Simulation summary

## gas-phase oxidative addition IrCp(CO) + HI → IrHCpI(CO)
ωB97X-D3(BJ) results
Hirshfeld charge on Ir in the product: 0.10 e

## the reaction TiCl4* → TiCl3* + Cl* on N/Ti-terminated TiN(100)
harmonic transition-state theory on rev-vdW-DF2 results
remark: this method missed its lab check on barriers
log10 of the rate constant of the forward reaction in s⁻¹ at 200 °C: 0.3
log10 of the rate constant of the forward reaction in s⁻¹ at 300 °C: 2.6
log10 of the rate constant of the forward reaction in s⁻¹ at 400 °C: 4.2
log10 of the backward rate constant in site⁻¹ s⁻¹ at 300 °C and unit coverages: 9.6
log10 of the reactive uptake coefficient per gas-surface collision at T = 300 °C: 0.0

## the reaction CHNC(CH3)NC* → CH3C(N)NC* + CH* on Ir(111)
rev-vdW-DF2 results
remark: this method missed its lab check
E_TS − E_IS, with the adsorbed reactant as initial state: 1.51 eV

## low-density amorphous InGaZnO4 (5.53 g/cm³), O atom (bonded to 1 In, 1 Ga and 2 Zn; 2.46 Å from the defect) at interstitial H (charge +1; as a hydroxyl; nearest metals Zn at 2.4 Å, Ga at 2.6 Å, Ga at 2.6 Å, In at 3.1 Å and Zn at 3.2 Å)
DFT (r2SCAN) results
remark: not checked against measurements; a learned potential made the glass; without the cell's charged background, about 0.2 eV higher per unit of positive charge; with the core hole its sign may differ
O 1s binding energy shift in the initial-state approximation, relative to the O mean in the pristine film: 0.10 eV
O 1s binding energy shift in the initial-state approximation, relative to the same atom without the defect: 0.05 eV

## GeH2(CO)⁺ → GeH(CO)⁺ + H (gas phase)
ωB97M-V//ωB97X-D3(BJ) results
remark: not checked against measurements
energy of dissociation at 0 K: 1.82 eV

## Si3H8* dissociation to SiH3SiH2SiH2* + H* on Si-terminated PtSi(011) (cell axes ordered b < a < c)
harmonic transition-state theory on RPBE//rev-vdW-DF2 results
remark: the reactant is unbound in this method, so this means little
log10 of the rate constant of the forward reaction in s⁻¹ at 200 °C: 7.7
log10 of the rate constant of the forward reaction in s⁻¹ at 300 °C: 8.4
log10 of the rate constant of the forward reaction in s⁻¹ at 400 °C: 8.9

## a-HfO2 with a surface OH coverage of 6.7 per nm², reaction O-H* + HfCl4 → O-HfCl3* + HCl at a full inhibitor layer of ethanol (bound by EtOH + OH* → C2H5O* + H2O; 5.9 per nm²), less one molecule per cell,, surface cell area 1.19 nm², p = 10 Pa
transition-state theory on r2SCAN+rVV10 results
remark: not checked against measurements; one patch of a glass that a learned potential made; with estimated vibrations
log10(A / s⁻¹) for the reaction from the adsorbed state at 250 °C: 11.4
log10[k(250 °C)/s⁻¹] for the adsorbed precursor state reacting: 2.8

## BN on the Al/Ir-terminated (110) surface of IrAl
rev-vdW-DF2 results
remark: this method missed its lab check
formation energy relative to BH3(g), NH3(g) and H2(g): -0.77 eV

## a free-standing (-111) film of 5 cation layers cut from monoclinic (P21/c) Hf0.5Zr0.5O2, Hf and Zr in alternate planes, with 1 HCl taken up on each face per 44 Å² cell
LDA on r2SCAN+rVV10 geometries results
remark: not checked against measurements; sensitive to the arrangement of H
absolute vacuum-level difference between the two surfaces: 0.03 eV

## aluminum [Fm-3m, no. 225], free-standing 1.84 nm thick (111) film, number of atomic layers N = 8
DFT (r2SCAN) results
g(E_F), electronic density of states per atom at the Fermi level: 0.349 states/(eV atom)

## Cl on O's site in amorphous In-Ga oxide (In:Ga = 1:5), at an O site originally bonded to Ga at 1.91 Å, Ga at 2.06 Å, Ga at 2.07 Å, In at 2.33 Å
DFT (r2SCAN) results
remark: a learned potential made the glass; not checked against measurements; one site in one model; includes a lasting rearrangement of the glass; in a larger cell the conduction band may take its electrons
(1+/1−) level's depth below the conduction band minimum: -0.99 eV

## gas-phase reaction SnF4(PH3) → SnF4 + PH3
a collision-limit estimate on r2SCAN-D4//PBE0-D3(BJ) results
remark: not checked against measurements
log10 of an upper bound on the high-pressure rate constant in s⁻¹ at 200 °C: 10.0
log10 of an upper bound on the high-pressure rate constant in s⁻¹ at 300 °C: 11.2
log10 of an upper bound on the high-pressure rate constant in s⁻¹ at 400 °C: 12.0

## peroxo species hosting self-trapped holes (charge state +2) in amorphous In-Ga-Zn-O (cation composition 3:1:2), within a few Å of an O site at the valence band maximum, originally coordinated to three Zn (1.93, 1.95, 2.12 Å) and one In (2.22 Å)
HSE06 (relaxed in HSE06) results
remark: a learned potential made the glass; not checked against measurements, and a related check on crystals missed; one site in one model
defect correlation energy U_eff: -0.01 eV

## one Ti atom on free-standing pristine monolayer 1T-PtSe2
r2SCAN+rVV10 results
remark: this method missed its lab check; may not be converged
energy at the penetration transition state, referenced to the free atom: -3.95 eV
energy of the penetration transition state referenced to bulk Ti: 0.93 eV

## gaseous InF2Br, name: bromodifluoroindium
PBE0-D3(BJ)//ωB97X-D3(BJ) results
remark: not checked against measurements
vertical ionization energy: 11.62 eV
adiabatic ionization energy: 10.98 eV
vertical electron affinity (VEA): 1.38 eV
adiabatic electron affinity: 2.45 eV
vertical electron detachment energy of the anion: 3.46 eV

## WF6 + CH3OH → W(CH3O)F5 + HF (gas-phase protonolysis)
r2SCAN-D4//ωB97X-D3(BJ) results
remark: the same calculation in ωB97M-V missed its lab check on transition metals' reaction enthalpies
enthalpy change of the reaction at 298 K: -14.5 kJ/mol

## zinc-blende gallium arsenide, Nb substituting for Ga
DFT (r2SCAN) results
Q_Bader(Nb), q = +1: 1.36 e
Q_Bader(Nb), q = 0: 1.22 e

## a 4-atom Cu cluster on bare hexagonal La2O3(0001), lowest form found, unreacted with the surface
r2SCAN+rVV10 results
remark: this method missed its lab check
energy gain per atom on clustering of isolated adatoms (positive if clustering is favourable): 1.20 eV
E_detach (one atom to an isolated adatom): 1.82 eV
ΔE per atom relative to bulk metal: 1.54 eV
energy released per atom on forming the adsorbed cluster from free gas-phase atoms (positive if exothermic): 2.60 eV
dissociation energy into adsorbed 2-atom and 2-atom clusters: 1.43 eV

## gas-phase dissociative electron attachment e⁻ + AlMe2(nBu) → AlMe(nBu)⁻ + CH3
CCSD(T)//ωB97X-D3(BJ) results
remark: not checked against measurements
thermochemical reaction threshold ΔE(0 K): 2.49 eV

## a 6-atom Ta cluster on Ru(0001), lowest form found, unreacted with the surface
r2SCAN+rVV10 results
remark: this method missed its lab check; a larger cell may hold a lower, longer shape; the program warned about an electronic state
E_detach (one atom to an isolated adatom): -0.15 eV

## the gas-phase dissociative ionization e⁻ + HfClBr3 → HfClBr2⁺ + Br + 2 e⁻
CCSD(T)//ωB97X-D3(BJ) results
remark: not checked against measurements
thermochemical reaction threshold ΔE(0 K): 12.17 eV

## a-SiO2 with a surface OH coverage of 4.1 per nm², reaction Ru(tmm)(CO)3 → Ru(tmm)(CO)2* + CO (Ru(tmm)(CO)3 = tricarbonyl(trimethylenemethane)ruthenium) at a full inhibitor layer of (tert-butyl)(dimethylamino)dimethylsilane (bound by SiMe2(tBu)(NMe2) + H* → SiC6H15* + C2H7N; 2.1 per nm²), less one molecule per cell,, surface cell area 1.45 nm², p = 10 Pa
transition-state theory on rev-vdW-DF2//r2SCAN+rVV10 results
remark: not checked against measurements; one patch of a glass that a learned potential made; the slab has a lower form; with estimated vibrations
log10(r_net / s⁻¹) per site at 150 °C, competing reactions neglected: -17.2
log10(r_net / s⁻¹) per site at 250 °C, competing reactions neglected: -14.2
log10(r_net / s⁻¹) per site at 350 °C, competing reactions neglected: -12.2

## Si–N bond cleavage in Si(OSiH3)(NH2)2-NHSiH3 (silicon oxynitride cluster model) via acid hydrolysis with H3O⁺ in water, 3 additional explicit water molecules, 1 M etchant, associative mechanism
ωB97M-V/SMD//B3LYP-D4 results
remark: this method missed its lab check
electronic energy of the third intermediate (an adduct) with respect to the isolated reactants: -150.5 kJ/mol
electronic energy of the fourth transition state relative to the separated reactants (Si-O forms): -112.3 kJ/mol
E(adduct INT4) − E(separated reactants): -125.1 kJ/mol
electronic energy of the fifth transition state relative to the separated reactants (3 H transfers): -98.2 kJ/mol
ΔE_elec of the adduct Int5 relative to infinitely separated reactants: -169.8 kJ/mol
electronic energy of the sixth transition state relative to the separated reactants (Si-N breaks): -145.6 kJ/mol

## an N vacancy near the interface of Al2SiO5 on GaN(0001), 1.5 Å into the GaN from interface 1, the Ga face, (0001), of GaN against Al2SiO5, total charge +1, reaction: the N vacancy + H2 → 2 H on its cations
HSE06 + transition-state theory with a kT/h prefactor results
remark: one path at one site in one model; not checked against measurements
log10(k_f/s⁻¹) with zero-point energy correction at 125 °C: 9.8
log10(k_f/s⁻¹) with zero-point energy correction at 400 °C: 11.3
log10 k_−1 (k_−1 in s⁻¹, reverse step, ZPE-corrected) at 125 °C: -7.6
log10 k_−1 (k_−1 in s⁻¹, reverse step, ZPE-corrected) at 400 °C: 1.0